formula  case  theory  remark  ¹⁷O quadrupole coupling constant (C_Q) [MHz]  quadrupolar asymmetry
amorphous InGaZnO4 of low density (4.75 g/cm³)  O atom (neighbours Ga at 1.96 Å (which has 4 O), In at 2.19 Å (5 O), In at 2.21 Å (5 O), In at 2.25 Å (5 O); 2.71 Å from the defect) at an O vacancy (charge +2; the missing O was bonded to 2 In, 1 Ga and 1 Zn; nearest metals Ga at 2.1 Å, In at 2.2 Å, In at 2.7 Å, Zn at 2.9 Å and Ga at 3.1 Å)  DFT-r2SCAN  such values missed their lab check; a learned potential made the glass; includes a lasting rearrangement of the glass  1.59  0.56